Computed values

Crystal & Space group & Case & measured & Method & Remark & Result \\
\hline
ordered Si0.25Ge0.75 & Imm2 & - & - & Tersoff (force field) & - & volume 21.9 Å³/atom \\
CoAl2 & I4/mmm & (001) surface, 16.6 Å film & - & PBEsol & - & density of states N(E) averaged over approximately EF ± 0.2 eV 0.708 states/eV per atom \\
ordered GaTe0.25S0.75 & P3m1 & - & - & PBE+D3(BJ) & - & length of lattice vector a 3.724 Å; length of lattice vector c 15.67 Å; ρ 4.434 g/cm3; mean nearest-neighbour distance 2.414 Å; S–neighbour distance averaged over the 3 closest atoms 2.382 Å \\
Cu3Zn & Pmmm & - & - & PBE & doubtful & average electron speed at the Fermi level 9.523 10⁵ m/s \\
gamma′-Cu3Al & - & (100)-oriented surface, 4.2 Å thick & - & PBEsol & - & surface formation energy 1.51 J/m2 \\
GdPt3 & - & (111) film, about 9 Å thick, with Zr for the outermost Gd & - & PBEsol & - & WF 5.21 eV \\
YMnAl & P4/nmm & - & - & PBEsol & - & volume 19.7 Å³/atom \\
HfZr2S6 & P-3m1 & (11-20)-oriented surface, 9.4 Å thick & - & r²SCAN & - & mean nearest-neighbour distance 2.486 Å; distance between the top and bottom atomic planes of the slab 8.668 Å; shortest interatomic distance d_min 2.467 Å \\
ScHfSi & P63/mmc & (11-20) surface, 9.3 Å film & - & PBEsol & - & mean nearest-neighbour distance 2.801 Å; distance between the top and bottom atomic planes of the slab 8.272 Å; shortest interatomic distance d_min 2.751 Å \\
ordered CoGe0.5Si0.5 & P2_1 & (001)-oriented surface, 4.6 Å thick & - & PBE & - & mean nearest-neighbour distance 2.294 Å; distance between the top and bottom atomic planes of the slab 3.746 Å; shortest interatomic distance d_min 2.223 Å \\
CdI2-type PtSe2 & - & ultrathin sheet, thickness of 2 layers & - & PBE+D3(BJ) & - & electron affinity 4.56 eV \\
Ga2AlPAs2 & I-4m2 & - & - & PBEsol & - & length of lattice vector a 3.956 Å; length of lattice vector c 16.77 Å \\
ordered Ge0.5Si0.5C & I-42d & (110)-oriented surface, H-terminated 11.1 Å slab & - & PBEsol & - & IP 4.78 eV \\
MnFePtNi & P4mm & (110)-oriented surface, 7.6 Å thick & - & PBEsol & - & mean nearest-neighbour distance 2.465 Å; distance between the top and bottom atomic planes of the slab 6.165 Å; shortest interatomic distance d_min 2.368 Å \\
WMoS2Se2 & Pm & ultrathin sheet, 1-layer-thick film & - & LDA & doubtful & IP 5.53 eV \\
CoCu & P2/m & - & - & WC & - & total magnetic moment per atom 0.78 Bohr magnetons per atom \\
AuHO2 & Pmn2_1 & ultrathin sheet, thickness of 2 layers & - & HSE06@PBE & - & calculated smallest direct gap 3.302 eV \\
TaNb5N6 & P-62m & - & - & r²SCAN & - & density of states N(E) averaged over approximately EF ± 0.4 eV 0.174 states/eV per atom \\
Cs2MnH5F & I4mm & - & - & revPBE & doubtful & hole effective mass (harmonic mean over directions) 3.314 m_0 \\
TaNbW2Si8 & Cmm2 & - & - & PET-OMat-S (machine-learned potential) & without LO-TO splitting & highest Γ-point phonon frequency 393 cm^-1 \\
NbIrSi & Pnma & - & - & PBEsol & - & E_form -0.92 eV/atom \\
zincblende CdTe & - & - & shear modulus 14.2 GPa, Young's modulus 36.5 GPa (polycrystal, 298 K, hot-pressed Irtran), C11 53.5 GPa (cubic), C12 36.8 GPa (298 K), C44 19.9 GPa (cubic, single crystal), Poisson's ratio 0.41 (zincblende) & PBEsol & - & GH 13.89 GPa; VRH-averaged elastic modulus E 37.46 GPa; elastic stiffness c11 52.24 GPa; elastic stiffness c12 35.55 GPa; elastic stiffness c44 19.55 GPa; ν_VRH 0.348 \\
ordered Si0.75Ge0.25C & P-43m & In on the Ge site (InGe), 1 in every 4 substituted & - & PBE & - & length of lattice vector a 4.466 Å; mean distance between the dopant and its 4 nearest neighbours 2.152 Å; ΔV_atom/V_atom 2.141 % \\
SrLi4CTe & R3m & (11-20) surface, 10.6 Å film & - & PBE & doubtful: the cells may differ in a second way, such as a distortion that only some of them made, so their differences needn't come from the stated change & surface formation energy 0.23 J/m2 \\
Nb2CO2Se & P2_1 & (100)-oriented surface, 5.4 Å thick & - & PBEsol & - & surface formation energy 0.82 J/m2 \\
HfTa2C3 & P-3m1 & - & - & PBEsol & - & density of states N(E) averaged over approximately EF ± 0.2 eV 0.265 states/eV per atom; GH 228.3 GPa; VRH-averaged elastic modulus E 552.9 GPa; elastic stiffness c11 607.1 GPa; elastic stiffness c12 151.4 GPa; elastic stiffness c13 194.7 GPa \\
Li2AlInW4O16 & C2 & - & - & MS2 & doubtful: it includes the strain energy of another functional's geometry & mixing enthalpy with respect to P2 LiAlW2O8 and P2 LiInW2O8 13.04 meV atom⁻¹ \\
ScNb3Re2 & Imm2 & - & - & PBE & - & density of states N(E) averaged over approximately EF ± 0.4 eV 0.576 states/eV per atom \\
ε-FeSi & - & (001)-oriented surface, 8.8 Å thick & - & r²SCAN & - & largest single-site spin moment (m_max) 2.280 μ_B \\
MgZn2O3 & Imm2 & - & - & r²SCAN & - & E_form -2.03 eV/atom \\
ordered Rb2Se0.5S0.5 & P4/mmm & - & - & PBE & - & electron band mass 0.33 m_0 \\
TiSnS4 & P2/m & sheet, 1 layer & - & PBE+D3(BJ) & - & IP 6.33 eV \\